First-principles data

crystal & symmetry & system & functional & remark & result \\
\hline
amorphous SiO2 with 4.1 Si-CH3 per nm² & - & C atom (in C3H6O2; bonded to 2 O and C, and to C of the surface) of reacted EtCOOH (turned into C4H9O2 (with CH3 from the slab, on Si)), coverage 0.69 per nm² & PBEsol ΔSCF on r2SCAN+rVV10 geometries & not checked against measurements; one small patch, and a learned potential made the glass; other products may be lower & core-level C 1s binding-energy shift (relative to C bonded to 2 O and C in gaseous EtCOOH) -1.82 eV \\
Ga in place of one W atom 3.1 Å below the W(100) surface & - & - & rev-vdW-DF2 & this method missed its lab check on pure metals & substitution energy (Ga taken from gaseous GaH3 minus 3/2 H2, W returned to solid W) -0.80 eV; segregation energy (from the like site 4.6 Å deep, negative if this site is favored) -0.41 eV \\
orthorhombic zirconium monosilicide (ZrSi) & No. 63 & V(Si) & PBEsol + defect scattering theory & not checked against measurements; may not be converged with the cell's size & residual resistivity in the dilute limit (averaged over directions) 34.7 μΩ cm per at.% \\
AlMe2Cl adsorbed on amorphous Si3N4 with 4.3 NH2 and 4.3 NH per nm² & - & 0.86 intact molecules per nm² & r2SCAN+rVV10 & not checked against measurements; one small patch, and a learned potential made the glass; the surface is metastable, as it has a lower form & adsorption energy (against half a free [AlMe2Cl]2 molecule) -1.26 eV \\